trigonal Ni-Au compound Ni7Au2 in P-31m, No. 162, neutral v_{Au} defect, supercell size: 27 atoms | DFT (PBEsol) | density of states within about 0.4 eV of the Fermi energy: 1.532 states/eV per atom | spin polarization near EF: -64.92 % | total spin moment ms of the cell: 12.74 μB | maximum local spin moment: 0.716 μB
tetragonal lanthanum zinc oxide (La4Zn2O) in I4/mmm, No. 139 | GAM | density of states within about 0.2 eV of the Fermi energy: 0.843 states/eV per atom